DFT (PBE) gives the (110) face of bismuth tantalate (space group I4_1/amd, #141) (10.6 Å thick layer) a γ_surf of 0.53 J m⁻². DFT (PBEsol) predicts that the (11-20) face of Si4C (space group R3m, #160) (3.5 Å thick layer) has a γ_surf of 0.76 J m⁻². PET-OMat-S (machine-learned potential) predicts that the (11-20) face of NaGeN (space group P6_3mc, #186) (9.3 Å thick layer) has a γ_surf of 0.66 J m⁻². DFT (PBEsol) gives the (10-10) surface of wurtzite AlN (space group P63mc) (13.5 Å film) a γ_surf of 2.33 J m⁻². DFT (PBEsol) gives the (110) surface of rock-salt CsF (space group Fm-3m) (8.5 Å film) a γ_surf of 0.25 J m⁻². PET-OMat-S (machine-learned potential) predicts that the (010) face of ZrTiSi2 (space group Pmn2_1, #31) (13.5 Å thick layer) has a γ_surf of 2.20 J m⁻². DFT (PBE) gives the (100) surface of TiPdSi2 (space group Pmn21) (3.9 Å film) a γ_surf of 1.22 J m⁻². DFT-LDA predicts that the (100) face of hafnium titanate (space group I-4m2, #119) (5.8 Å thick layer) has a γ_surf of 1.12 J m⁻². MEAM (force field) predicts that the (001) face of FeNi2 (space group I4/mmm, #139) (5.3 Å thick layer) has a γ_surf of 2.12 J m⁻². DFT (PBEsol) gives the (11-20) face of GaAl4P4As (space group R3m, #160) (7.8 Å thick layer) (remark: doubtful: the cell isn't fully relaxed) a γ_surf of 0.91 J m⁻². PW91 gives the (11-20) face of InGaS3 (space group R3c, #161) (9.7 Å thick layer) (remark: doubtful: it includes the strain energy of another functional's geometry) a γ_surf of 0.40 J m⁻². DFT-LDA predicts that the (11-20) face of ScInO3 (space group R-3, #148) (10.7 Å thick layer) has a γ_surf of 1.65 J m⁻². DFT (PBE) gives the (001) surface of ZrTa2Si6 (space group C222) (13.4 Å film) a γ_surf of 2.32 J m⁻². DFT (PBEsol) gives the (11-20) face of PdNi (space group P-6m2, #187) (8.0 Å thick layer) a γ_surf of 1.94 J m⁻². DFT (PBE) predicts that the (001) face of face-centered cubic rhodium (7.7 Å thick layer) has a γ_surf of 2.45 J m⁻². PET-OMat-S (machine-learned potential) predicts that the (001) surface of rock-salt LiBr (space group Fm-3m) (8.1 Å film) has a γ_surf of 0.10 J m⁻². SCC-DFTB (tight binding) gives the (0001) face of 4H hexagonal silver (4.8 Å thick layer) a γ_surf of 1.02 J m⁻². As measured, Ag (Fm-3m) has a mean surface energy of 1.14 J/m². r2SCAN meta-GGA gives the (010) face of PtGeO3 (space group Cc, #9) (17.6 Å thick layer) (remark: doubtful: it includes the strain energy of another functional's geometry) a γ_surf of 1.37 J m⁻². rev-vdW-DF2 predicts that the (0001) face of C40 tantalum digermanide (13.5 Å thick layer) (remark: doubtful: it includes the strain energy of another functional's geometry) has a γ_surf of 1.93 J m⁻². DFT-LDA gives the (001) surface of WMo2Si6 (space group Immm) (19.2 Å film) (remark: doubtful: it includes the strain energy of another functional's geometry) a γ_surf of 3.10 J m⁻². DFT (PBE) gives the (11-20) surface of HfWN2 (space group P-6m2) (8.8 Å film) a γ_surf of 2.30 J m⁻². DFT (PBE) gives the (010) face of HfSnO4 (space group P2_1/c, #14) (4.8 Å thick layer) (remark: doubtful: it includes the strain energy of another functional's geometry) a γ_surf of 1.18 J m⁻². PET-OMat-S (machine-learned potential) gives the (010) face of Ti5CN4 (space group Immm, #71) (6.4 Å thick layer) a γ_surf of 1.17 J m⁻². ADP (force field) predicts that the (0001) face of hexagonal close-packed nickel (18.4 Å thick layer) has a γ_surf of 1.92 J m⁻². When Ni (Fm-3m) is measured, the mean surface energy is 2.28 J/m² (solid-vapor surface). PET-OMAD-S (machine-learned potential) predicts that the (100) face of γ′-Cu3Al (4.2 Å thick layer) has a γ_surf of 1.50 J m⁻². MACE-MPA-0+D3(BJ) (machine-learned potential) predicts that the (100) face of In2SeS (space group Pmn2_1, #31) (6.0 Å thick layer) has a γ_surf of 0.71 J m⁻². PBE+D3(BJ) gives the (11-20) face of Ga3Al2As3Sb2 (space group R3m, #160) (8.3 Å thick layer) (remark: doubtful: it includes the strain energy of another functional's geometry) a γ_surf of 0.75 J m⁻². DFT (PBEsol) predicts that the (001) face of clinopyroxene magnesium metagermanate (10.2 Å thick layer) has a γ_surf of 1.12 J m⁻². DFT (PBE) predicts that the (11-20) surface of MoP (space group P-6m2) (4.9 Å film) has a γ_surf of 2.19 J m⁻². SCAN predicts that the (111) surface of CaCl2 (space group Fm-3m) (15.3 Å film) (remark: doubtful: it includes the strain energy of another functional's geometry) has a γ_surf of 0.23 J m⁻². SevenNet-l3i5 (machine-learned potential) predicts that the (100) face of NaAlGe (space group P4/nmm, #129) (4.2 Å thick layer) has a γ_surf of 0.50 J m⁻². DFT (PBE) gives the (11-20) surface of Ga2Al2P3As (space group R3m) (7.9 Å film) a γ_surf of 0.74 J m⁻².